Simulation summary

Formula, Symmetry, Case, Theory, Result
Mn3Co, -, "thin (0001)-oriented layer, slab thickness of about 8 Å", r2SCAN meta-GGA, density of states within about 0.2 eV of the Fermi level 1.243 states/eV per atom
TlBr (11-20) surface, "P6_3/mmc, #194", slab thickness = 11.2 Å, r2SCAN meta-GGA, electron affinity 2.88 eV
NaFeF3, Pnma, "(100) surface, 11.3 Å film", DFT (PBEsol), work function 3.71 eV
Ti2Si, "P-62m, #189", -, MACE-MPA-0 (machine-learned potential), volume 15.6 Å³ per atom
Ca2Ag2Al3Ga3, "C2, #5", -, r2SCAN meta-GGA, density of states within about 0.4 eV of the Fermi level 0.308 states/eV per atom
ScPtZn, "Cmcm, #63", "neutral scandium on the zinc site, simulation box of 36 atoms", HSE06 hybrid DFT, density of states within about 0.4 eV of the Fermi level 0.381 states/eV per atom
Pd5CuGa6 (010) surface, "Cmmm, #65", slab thickness = 13.0 Å, DFT (PBEsol), density of states within about 0.2 eV of the Fermi level 0.330 states/eV per atom
SrCuMnSe3 (110) surface, "Cmcm, #63", slab thickness = 7.5 Å, HSE06 hybrid DFT, ionization energy 4.71 eV